{"compound": "3R-CaSi2", "space_group": "#166", "system": "at 1 GPa", "method": "PBEsol", "remark": "doubtful", "in-plane Drude plasma frequency [eV]": 2.175}
{"compound": "fcc Ca", "system": "+2% biaxial strain parallel to (111), zero out-of-plane strain", "method": "PBE", "remark": "doubtful", "in-plane Drude plasma frequency [eV]": 4.789}
{"compound": "AlB2-type TiB2", "space_group": "P6/mmm", "system": "+1% biaxial strain in the (0001) plane", "method": "PBE", "remark": "doubtful", "in-plane Drude plasma frequency [eV]": 3.470}